[r2SCAN molecular dynamics] aluminium oxide, primary Al recoil, corundum-type, 6-fold O coordination, 190-atom cell, T = 0 K, launched along [1 -0.81 -0.19 -0.49] at 39° to the vector to a bonded neighbor, aimed to pass 0.7 Å from the Al atom 3.1 Å ahead: peak kinetic energy of any non-PKA atom (35.7 eV recoil) = 5.7 eV, peak kinetic energy of any non-PKA atom (42.8 eV recoil) = 7.1 eV, peak kinetic energy of any non-PKA atom (51.4 eV recoil) = 8.9 eV, peak kinetic energy of any non-PKA atom (56.3 eV recoil) = 9.9 eV, peak kinetic energy of any non-PKA atom (61.6 eV recoil) = 10.9 eV
[r2SCAN molecular dynamics] magnesia (Fm3̄m), primary Mg recoil, PKA bonded to 6 O, 184-atom supercell, T = 0 K, recoil about 3° off [111] and 52° from the direction to a bonded neighbor, impact parameter 0.2 Å with the O atom 3.6 Å ahead: peak kinetic energy of any non-PKA atom (35.7 eV recoil) = 14.4 eV, peak kinetic energy of any non-PKA atom (42.8 eV recoil) = 20.0 eV, peak kinetic energy of any non-PKA atom (51.4 eV recoil) = 27.0 eV, peak kinetic energy of any non-PKA atom (61.6 eV recoil) = 35.5 eV, peak kinetic energy of any non-PKA atom (67.5 eV recoil) = 40.5 eV, peak kinetic energy of any non-PKA atom (74 eV recoil) = 46.0 eV